First-principles data

Q: What does scalar-relativistic r²SCAN give for a pair of neutral Mo and Tc atoms in vacuum (lowest electronic state found)?
A: The energy gap between the two lowest electronic configurations found at 1.4 Å is 0.07 eV, the energy gap between the two lowest electronic configurations found at 1.5 Å is 0.02 eV, the energy gap between the two lowest electronic configurations found at 1.8 Å is 0.04 eV and the energy gap between the two lowest electronic configurations found at 2 Å is 0.66 eV.

Q: What does r²SCAN-D4//ωB97X-D3(BJ) give for the gas-phase reaction HfCpCl3 + SiH3OH → Hf(OSiH3)CpCl2 + HCl (second reactant: a molecular model of a lone silanol, in its smallest model; surface modeled: silica) (remark: not checked against measurements)?
A: The activation enthalpy ΔH‡ at 298 K for the singlet pathway from isolated reactants is 0.9 kJ mol⁻¹.

Q: What does RPBE-D3//r²SCAN+rVV10 give for atomic Cl adsorbed on hydroxylated α-Al2O3(0001), with 5.1 terminal OH and 5.1 bridging OH per nm² (coverage 0.73 per nm²) (remark: not checked against measurements)?
A: The adsorbate binding energy E$_{b}$ (more negative = stronger binding) is -0.95 eV and the E(adsorbate/surface) − E(surface) − ½E(Cl$_{2}$) is 0.35 eV.

Task: estimate the ωB97X-D3(BJ) result for gaseous CHClBrI⁺ (doublet, rearranged, cation of: bromochloroiodomethane).
Answer: carbon–hydrogen distance 1.085 angstrom, carbon–chlorine distance 1.701 angstrom, carbon–bromine distance 1.932 angstrom and carbon–iodine distance 2.134 angstrom

Q: What does LDA on r²SCAN+rVV10 geometries give for a free-standing (101) film of 3 cation layers cut from tetragonal (P42/nmc) ZrO2 (indexed on a 3.6 × 3.6 × 5.2 Å cell, with 4 H2O taken up on each face per 45 Å² cell) (remark: not checked against measurements; sensitive to the arrangement of H)?
A: The unsigned vacuum potential jump ΔV$_{vac}$ between opposite faces is 0.01 eV.

Q: What does HSE06 on r²SCAN geometries give for a Zn atom (bonded to 3 O and 1 H; to 4 O without the defect; 1.74 Å from the defect) at an O vacancy holding one H (charge +1; as H on metal; the missing O was bonded to 1 Ga and 2 Zn; nearest metals Ga at 1.9 Å, Zn at 2.1 Å, Zn at 2.2 Å, Zn at 3.0 Å and Ga at 3.0 Å) in underdense amorphous InGaZnO$_{4}$ of density 5.24 g/cm³ (remark: such values missed their lab check; a learned potential made the glass; includes a lasting rearrangement of the glass)?
A: The QCC C_Q for Zn-67 is -26.8 MHz.

Q: What does r²SCAN on HSE06 geometries give for a silicon interstitial ($\mathrm{Si_{i}}$) in alpha-quartz silica (#154) (charge +1, spin 1/2, about C1 symmetry, nucleus: O with 2 Si at 1.59 to 1.60 Å, part of the defect, 3.18 Å from the atom with the most spin) (remark: the state is in doubt)?
A: The C$_{Q}$(¹⁷O) is -4.63 MHz and the spin-up minus spin-down electron count in the atom's Voronoi cell is 0.011 electrons.

Task: estimate the RPBE on rescaled PBEsol geometries result for the step along [1-11] on the (110) surface of WSi2 (C11b structure, unreconstructed, one layer high, from the vicinal (3 2 -1) surface with terraces 9.8 Å wide, third lowest-energy edge termination in PBEsol at midway chemical potentials, whose least coordinated atom is W with 5 neighbours, with 1 fewer Si atom per period than the crystal and its terraces would have) (remark: such dipoles came out smaller than the few measured ones).
Answer: step dipole moment per repeat unit (positive when it reduces the work function) 0.344 D

Q: What does transition-state theory on r²SCAN+rVV10 give for the reaction [C4H9N]H* + Ru(EtCp)2 → [C4H9N]Ru(EtCp)* + EtCpH (Ru(EtCp)2 = bis(ethylcyclopentadienyl)ruthenium) at a full inhibitor layer of butylamine (bound by BuNH2 → C4H10N* + ½ H2; 5.6 per nm²), less one molecule per cell, on bare TiN(100) surface (1.78 nm² cell, gas at 10 Pa) (remark: not checked against measurements; a lower path may exist; from a constrained structure, not a true saddle; the final products' energy is unknown; with estimated vibrations)?
A: The log10 of the net turnover frequency in s⁻¹ at 150 °C, neglecting competing reactions is -64.7, the log10 of the net turnover frequency in s⁻¹ at 250 °C, neglecting competing reactions is -52.5 and the log10 of the net turnover frequency in s⁻¹ at 350 °C, neglecting competing reactions is -44.2.

Q: What does RPBE//rev-vdW-DF2 give for CH$_{2}$CHCHCH(ads) → CHCHCHCH(ads) + H(ads) on Si-terminated tetragonal MoSi$_{2}$(112) (remark: not checked against measurements)?
A: The energy of reaction with all species adsorbed separately is 0.37 eV.

Task: estimate the RPBE//rev-vdW-DF2 result for the reaction CCHCHCCCH2CH2CO* → CH2CH2CCCHCHC* + CO* on Ir(211).
Answer: activation energy from the adsorbed reactant 0.56 eV

Task: estimate the r²SCAN+rVV10 result for monoclinic (P21/c) HfO2 with La on 6.25% of the cation sites and Mo on 3.12% of the cation sites (stress-free, one quasi-random Hf29La2MoO64 cell) (remark: not checked against measurements).
Answer: total energy relative to the ferroelectric orthorhombic phase (Pca21) -21.7 meV per formula unit

Q: What does PBEsol ΔSCF on r²SCAN+rVV10 geometries give for a surface F atom (bonded to 2 Ti; 1.1 Å below the surface's top heavy atom; one of 6 alike) of fluorinated anatase TiO2(101), with 5.2 terminal F and 5.2 bridging F per nm² (remark: its lab check passed, but had no case like this)?
A: The F 1s ionization potential (IP, relative to vacuum, aligned to one experimental line) is 691.73 eV.

Q: What does r²SCAN with HSE06 band edges give for cerium substituting for magnesium (CeMg) in rock salt magnesium oxide (remark: an unsure finite-size correction; such peaks were too low in GaN; not checked against measurements)?
A: The photoluminescence peak energy for radiative recombination of a valence-band hole with the defect in charge state +1 is 2.32 eV.

Q: What does HSE06 on r²SCAN geometries give for an O atom (bonded to 3 In and 1 Zn; to 3 In without the defect; 3.89 Å from the defect) at an O vacancy (charge +2; the missing O was bonded to 2 In, 1 Ga and 1 Zn; nearest metals In at 2.3 Å, In at 2.3 Å, Zn at 2.5 Å, Ga at 2.9 Å and In at 3.3 Å) in a-InGaZnO (In:Ga:Zn = 5:1:3) (remark: such values missed their lab check; a learned potential made the glass; the structure isn't a minimum in HSE06; includes a lasting rearrangement of the glass)?
A: The NQCC C_Q for ¹⁷O is -2.75 MHz.

Task: estimate the rev-vdW-DF2 result for the surface reaction CHCHCHCHCHCC(ads) + O(ads) → CCHCHCHCHCC(ads) + OH(ads) on Mo(110).
Answer: C–H distance in the transition state, breaking bond 1.49 angstrom, d$_{TS}$(H-O), forming bond 1.23 angstrom, imaginary frequency of the transition state (magnitude, rigid slab) 1407 cm⁻¹, net Bader charge on the adsorbate in the activated complex -3.44 e and ZPE correction to the forward barrier -0.11 eV

Task: estimate the transition-state theory on rev-vdW-DF2//r²SCAN+rVV10 result for the reaction MoF5* + H2 → MoHF4* + HF on MoF$_{6}$-reacted AlN(0001) (N-H* → N-MoF$_{5}$*, HF byproduct) with an initial termination of NH$_{2}$ on 3/4 and NH$_{3}$ on 1/4 of the top Al sites (1.00 nm² cell, gas at 10 Pa) (remark: not checked against measurements; a lower path may exist; the polar slab has an unscreened field; the precursor's own reaction is doubtful; the reference surface relaxed to a lower form).
Answer: Arrhenius activation energy of the surface reaction starting from the adsorbed state at 250 °C 1.27 eV, log10 of the rate constant from the adsorbed state in s⁻¹ at 250 °C -2.6 and log10 of the reaction probability per surface collision at 250 °C -15.7

Q: What does HSE06-D3(BJ)//r²SCAN+rVV10 give for the etch step (*Si)2(*SiH)GeF + HF(g) + H2O(g) → (*Si)2GeF2 + *SiH2 + H2O(g) (HF breaking the Ge-Si dimer bond, with H2O as the proton's relay; Ge in place of the reacting Si atom) on Si(100) 2×1 with both atoms of every dimer bearing one H (1.18 nm² cell) (remark: r2SCAN+rVV10 missed its lab check on barriers)?
A: The activation energy from the adsorbed state is 1.61 eV, the saddle-point energy relative to the separated reactants is 0.74 eV and the reverse reaction barrier with the products still adsorbed is 1.55 eV.

Q: What does rev-vdW-DF2 give for adsorbed SiBrCl$_{3}$ on the silicon-terminated (210) surface of TiSi (indexed with b < c < a)?
A: The adsorption zero-point energy difference, adsorbed minus free state is 0.01 eV, the net adsorbate charge (Bader partitioning of the electron density) is -0.10 e, the ΔΦ$_{ads}$ at an area of 0.97 nm² per adsorbate is -0.35 eV and the harmonic ν$_{max}$ of the adsorbate is 584 cm⁻¹.

Q: What does ωB97M-V/SMD//B3LYP-D4 with 12 explicit outer waters and a learned potential's vibrations give for the aqueous conversion of [In(C2H2O2S)(H2O)4]⁺ (octahedral, singlet, ligand bound by 1 carboxyl O and 1 thiol S) to [In(C2H2O2S)(H2O)5]⁺ (capped trigonal prismatic, singlet, ligand bound by 1 carboxyl O and 1 thiol S) (balanced by liquid water; ligand, in any protonation state: thioglycolate) (remark: not checked against measurements; unsure by about 10 kJ/mol)?
A: The ΔG° at 25 °C is 21.0 kJ mol⁻¹.

Q: What does DD-r²SCAN give for Mo on Si's site in 4H-SiC (P63mc) (in its lowest form at each charge) (remark: not checked against measurements)?
A: The relaxation volume ΔV$_{rel}$ of the 0 charge state is 7.6 Å^3, the slope of the defect formation energy versus biaxial strain in the (001) plane (tensile positive) for charge state 0 is -238 meV/% and the ∂E$_{form}$/∂ε for [100] uniaxial loading with free lateral relaxation, tensile strain positive, charge 0 is -95 meV/%.

Q: What does r²SCAN+rVV10 give for the 180° domain wall on (11-20) in wurtzite Al0.333Ga0.667N (the armchair inversion boundary, one random arrangement of 240 sites)?
A: The mean Al bond length inside a domain is 1.892 angstrom, the mean Ga bond length inside a domain is 1.943 angstrom, the avg. Al bond length, DW region is 1.885 angstrom and the avg. Ga bond length, DW region is 1.937 angstrom.

Task: estimate the ωB97M-V//ωB97X-D3(BJ) result for the gas-phase dissociation OsF3⁻ → OsF2 + F⁻ (remark: not checked against measurements).
Answer: E$_{diss}$ at 0 K 3.09 eV

Task: estimate the ωB97M(2) with measured sublimation enthalpies result for the reaction Ru(acac)2(CO)2(g) + 3 HCHO(g) → Ru(s) + 3 C2H2(g) + 9 CO(g) + 7 H2(g) (acac: acetylacetonate) (remark: the same calculation in ωB97M-V missed its lab check).
Answer: reaction enthalpy ΔH at T = 298 K 12.22 eV